Task: estimate the r2SCAN + T-matrix result for the P vacancy in zinc blende indium monophosphide [#216] (charge +1) (remark: not checked against measurements; the defect's scattering is probably a little low; a charged defect's resonance can depend on the cell's size; a lower structure may have been missed; this charge state may not be the stable one).
Answer: lowest resonant phonon-scattering frequency (sharp or broad, from the scattering phase shifts) 1.0 THz

Task: estimate the r2SCAN with half a core hole result for an O atom (neighbours Zn at 2.00 Å (which has 5 O), Zn at 2.02 Å (4 O), Zn at 2.16 Å (5 O), In at 2.18 Å (5 O); 2.75 Å from the defect) at an O vacancy (charge 0; the missing O was bonded to 3 In; nearest metals In at 1.8 Å, In at 1.9 Å, In at 2.2 Å, Zn at 3.4 Å and Zn at 3.5 Å) in amorphous In-Zn oxide (In:Zn = 5:1) (1 eV broadening, energy scale calibrated to ZnO's measured peak) (remark: such values missed their lab check; a learned potential made the glass; it may ionize in a larger cell; includes a lasting rearrangement of the glass).
Answer: onset of the O K-edge absorption (where the cross-section reaches 0.25 Mb) 531.29 eV, centroid of the O K-edge absorption (over 528 to 548 eV) 538.40 eV, peak energy of the O K-edge absorption (1st of 3 peaks) 534.6 eV, peak energy of the O K-edge absorption (2nd of 3 peaks) 537.8 eV and peak energy of the O K-edge absorption (3rd of 3 peaks) 541.4 eV